Simulation summary

Within RPBE on r²SCAN geometries, substitutional copper on an zirconium site in a-ZrB2 (mean value over the sites sampled) (remark: not checked against measurements; a learned potential made the glass) is found to have a ΔE_sub, reference: bulk Cu, bulk Zr of 2.39 eV.

Within r²SCAN+rVV10 on rescaled rev-vdW-DF2 geometries, B in place of one Si atom 0.4 Å below the Sc-terminated ScSi(010) surface (axes c < a < b) (remark: the same calculation in rev-vdW-DF2 missed its lab check on pure metals; run without spin, though it may be magnetic) is found to have a substitutional incorporation energy (B source: gaseous BH3 minus 3/2 H2, Si sink: crystalline Si) of -0.10 eV.

Within r²SCAN+rVV10 on rescaled rev-vdW-DF2 geometries, Si/Ti-terminated C54-TiSi2(131) with one Ti atom at 2.8 Å depth replaced by Al (a < b < c setting) (remark: the same calculation in rev-vdW-DF2 missed its lab check on pure metals) is found to have a substitution energy E_sub (Al on the Ti site, elemental solid reference states) of 3.07 eV and a ΔE_seg (this site minus the equivalent site at 4.6 Å depth) of 0.23 eV.

Br in place of one Ni atom 3.3 Å below the Ni/Si-terminated NiSi(010) surface (axes b < a < c) was studied in r²SCAN+rVV10 on rescaled rev-vdW-DF2 geometries (remark: the same calculation in rev-vdW-DF2 missed its lab check on pure metals; metastable, as a structure with a displaced host atom lies lower), where its substitution energy with Br referenced to HBr(g) − ½ H2(g) and Ni to ferromagnetic bulk Ni equals 5.67 eV.

Within r²SCAN+rVV10 on rescaled rev-vdW-DF2 geometries, Ir(111) with one top-layer Ir atom replaced by B (optimized geometry has B off its nominal site) (remark: the same calculation in rev-vdW-DF2 missed its lab check on pure metals) is found to have a substitutional incorporation energy (B source: gaseous BH3 minus 3/2 H2, Ir sink: crystalline Ir) of 0.03 eV and a ΔE_seg (this site minus the equivalent site at 4.4 Å depth) of -0.68 eV.

substitutional Zn at a top-layer Al site of the Al-terminated RuAl(100) surface was studied in rev-vdW-DF2 (remark: this method missed its lab check on pure metals), where its substitution energy E_sub (Zn on the Al site, elemental solid reference states) equals 0.69 eV and its ΔE_seg (this site minus the equivalent site at 5.8 Å depth) equals -1.01 eV.

substitutional N at a site 3.0 Å below the Mo(100) surface (optimized geometry has N off its nominal site) was studied in rev-vdW-DF2 (remark: this method missed its lab check on pure metals), where its substitutional incorporation energy (N source: gaseous NH3 minus 3/2 H2, Mo sink: crystalline Mo) equals 2.01 eV and its ΔE_seg (this site minus the equivalent site at 4.6 Å depth) equals -0.24 eV.

Within r²SCAN+rVV10 on rescaled rev-vdW-DF2 geometries, As in place of one Al atom in the top plane of the Al/Ir-terminated IrAl(110) surface (remark: the same calculation in rev-vdW-DF2 missed its lab check on pure metals) is found to have a substitutional incorporation energy (As source: gaseous AsH3 minus 3/2 H2, Al sink: crystalline Al) of 0.22 eV and a ΔE_seg (this site minus the equivalent site at 4.4 Å depth) of -2.95 eV.

B in place of one Ru atom 2.3 Å below the Ru(10-11) surface was studied in r²SCAN+rVV10 on rescaled rev-vdW-DF2 geometries (remark: the same calculation in rev-vdW-DF2 missed its lab check on pure metals; a host atom moved far off its site), where its substitutional incorporation energy (B source: gaseous BH3 minus 3/2 H2, Ru sink: crystalline Ru) equals 0.76 eV and its ΔE_seg (this site minus the equivalent site at 4.4 Å depth) equals -0.21 eV.

Within BEEF-vdW on rescaled rev-vdW-DF2 geometries, Hf in place of one Mo atom 1.1 Å below the Si-terminated tetragonal MoSi2(112) surface (remark: the same calculation in rev-vdW-DF2 missed its lab check on pure metals) is found to have a substitution energy E_sub (Hf on the Mo site, elemental solid reference states) of 0.50 eV and a ΔE_seg (this site minus the equivalent site at 5.0 Å depth) of -0.71 eV.

Within rev-vdW-DF2, the Si_Ni substitutional defect 4.4 Å beneath the Ni-terminated (100) surface of δ-Ni2Si (c > a > b cell setting) (remark: this method missed its lab check on pure metals; the clean slab may be magnetic) is found to have a Si-on-Ni substitutional formation energy E_form with chemical potentials from the elemental solids (Ni ferromagnetic) of 1.50 eV.

Within rev-vdW-DF2, Ta in place of one Si atom in the top plane of the Si-terminated NbSi2(10-12) surface (remark: this method missed its lab check on pure metals) is found to have a substitution energy E_sub (Ta on the Si site, elemental solid reference states) of 2.20 eV and a ΔE_seg (this site minus the equivalent site at 4.1 Å depth) of 0.39 eV.